When tetragonal La5Ag3 (space group P4/mmm, tetragonal) is calculated with DFT (PBEsol), the elastic constant C33 is 41.55 GPa, the elastic constant C44 is 27.03 GPa, the Poisson's ratio (Hill average) is 0.282, the longitudinal speed of sound in a polycrystal is 2.853 km/s, the transverse speed of sound in a polycrystal is 1.572 km/s and the elastic Debye temperature is 172.1 K. We ran hybrid DFT (HSE06) on hexagonal KCoCl3 (space group P6_3/mmc, hexagonal) and found that its lattice constant a is 6.986 Å, its lattice constant c is 6.017 Å, its density is 2.668 g/cm³, its mean distance to the nearest neighbour is 2.659 Å and its shortest distance between two atoms is 2.450 Å. When the (010) monoclinic SrO2 surface (space group C2/c, monoclinic) (thickness t = 5.7 Å) is calculated with mBEEF (remark: doubtful: it includes the strain energy of another functional's geometry), the surface energy is 1.15 J/m2. When Mo substituting for Mn in Hf2MnB2 (space group P4/mbm) (1 in 6) is calculated with DFT (r2SCAN), the substitution energy is 0.07 eV. We ran DFT (PBEsol) on the (11-20) surface of Mo2GaC (space group R3m) (7.5 Å film) and found that its work function is 4.11 eV. We ran mBEEF on Sb substituting for Te (site 2 of 2) in Cd7S2Se3Te2 (space group Cm) (1 in 6) (remark: doubtful: it includes the strain energy of another functional's geometry) and found that its substitution energy is 1.59 eV. When the (100) phi-AgIn2 surface (thickness t = 10.2 Å) is calculated with vdW-DF-cx (remark: doubtful: it includes the strain energy of another functional's geometry), the surface energy is 0.90 J/m2. We ran hybrid DFT (HSE06) on Ti5MnIr6 (space group P2/m) (remark: not the ground state) and found that its density of states within about 0.4 eV of the Fermi level is 0.392 states/eV per atom, its spin polarisation near the Fermi level is -12.43 % and its largest spin moment on one atom is 4.277 μB.